How well do first-principles methods describe TiBe3 (R-3m)?

Density
- expt.: 3.008 g/cm³ (X-ray density)
- calculated, r²SCAN: 3.04 g/cm³
- calculated, GGA-PBEsol: 3.102 g/cm³
- calculated, GGA-PBE: 3.04 g/cm³
- calculated, r²SCAN+rVV10: 3.05 g/cm³

Lattice constant a
- expt.: 4.49 Å (NbBe3 type)
- calculated, GGA-PBEsol: 4.444 Å

Lattice constant c
- expt.: 21.32 Å (NbBe3 type)
- calculated, GGA-PBEsol: 21.1 Å